DFT results

HSE06 on r²SCAN geometries predicts that arsenic on the silicon sublattice at the Si-core Lomer dislocation in cubic SiC (space group F$\bar{4}$3m) (Burgers vector 1/2⟨110⟩, line along ⟨110⟩, glide plane (001), core structure: 5/7 ring, one defect per 12.3 Å of line) (remark: the same calculation in r2SCAN missed its lab check in Si; the crystal between the cell's cores is strongly sheared) has a defect–dislocation interaction energy, attraction counted as positive, Fermi energy 0.34 eV above the valence band edge of 0.73 eV and a defect–dislocation interaction energy, attraction counted as positive, Fermi energy 2.18 eV above the valence band edge of 0.73 eV.

DFT-r2SCAN gives zinc interstitial at the 90° Shockley partial in cubic Si (space group Fd$\bar{3}$m) (Burgers vector 1/6⟨112⟩, line along ⟨110⟩, glide plane (111), core structure: glide set, with the single-period reconstruction, one defect per 15.4 Å of line) (remark: this method missed its lab check; the clean core has a lower form, which was corrected for) an E$_b$ to the dislocation (E$_b$ > 0 attractive), E$_F$ at midgap, q$_{core}$ = 0, q$_{bulk}$ = +1 of 0.98 eV, a defect–dislocation binding energy for q = +2, positive for attraction of 0.65 eV, a defect–dislocation binding energy for q = +1, positive for attraction of 0.72 eV and a defect–dislocation binding energy for q = 0, positive for attraction of 0.99 eV.

dielectric-dependent r²SCAN hybrid on r²SCAN geometries gives substitutional P on the As site at the Ga core of the Lomer edge dislocation in cubic GaAs (space group F$\bar{4}$3m) (Burgers vector 1/2⟨110⟩, line along ⟨110⟩, glide plane (001), core structure: 5/7 ring, one defect per 16.0 Å of line) (remark: the same calculation in r2SCAN missed its lab check in Si; the crystal between the cell's cores is strongly sheared) a defect–dislocation binding energy for q = 0, positive for attraction of 0.21 eV.

HSE06 on r²SCAN geometries predicts that nickel on the gallium sublattice at the P-core 30° Shockley partial dislocation in cubic GaP (space group F$\bar{4}$3m) (Burgers vector 1/6⟨112⟩, line along ⟨110⟩, glide plane (111), core structure: glide set, with its core atoms paired along the line, one defect per 15.4 Å of line) (remark: the same calculation in r2SCAN missed its lab check in Si; one charge is missing in this method; includes the potential of a charged line, which depends on the cell) has a defect–dislocation interaction energy, attraction counted as positive, Fermi energy 0.36 eV above the valence band edge of 0.11 eV and a defect–dislocation interaction energy, attraction counted as positive, Fermi energy 1.34 eV above the valence band edge of 0.75 eV.

HSE06 on r²SCAN geometries gives Fe substituting for Al at a mixed (a+c) threading dislocation in hexagonal AlN (space group P6$_3$mc) (Burgers vector 1/3⟨11-23⟩, line along [0001], glide plane (1-100), lowest core structure found, one defect per 10.0 Å of line) (remark: the same calculation in r2SCAN missed its lab check in Si; may not be converged with the cell's size) a defect–dislocation interaction energy, attraction counted as positive, Fermi energy 1.35 eV above the valence band edge of 1.17 eV and a defect–dislocation interaction energy, attraction counted as positive, Fermi energy 4.15 eV above the valence band edge of 1.59 eV.

dielectric-dependent r²SCAN hybrid on r²SCAN geometries predicts that Cu_i at the As-terminated core of the 30° Shockley partial in cubic AlAs (space group F$\bar{4}$3m) (Burgers vector 1/6⟨112⟩, line along ⟨110⟩, glide plane (111), core structure: glide set, with its core atoms paired along the line, one defect per 16.1 Å of line) (remark: the same calculation in r2SCAN missed its lab check in Si; includes the potential of a charged line, which depends on the cell) has an E$_b$ to the dislocation (E$_b$ > 0 attractive), E$_F$ at midgap, q$_{core}$ = -1, q$_{bulk}$ = +1 of 1.27 eV.

HSE06 on r²SCAN geometries predicts that the C vacancy at the 30° Shockley partial dislocation in cubic C (space group Fd$\bar{3}$m) (Burgers vector 1/6⟨112⟩, line along ⟨110⟩, glide plane (111), core structure: glide set, with its core atoms paired along the line, one defect per 10.1 Å of line) (remark: the same calculation in r2SCAN missed its lab check in Si) has a defect–dislocation interaction energy, attraction counted as positive, Fermi energy 0.07 eV above the valence band edge of 2.23 eV and a defect–dislocation interaction energy, attraction counted as positive, Fermi energy 5.13 eV above the valence band edge of 2.90 eV.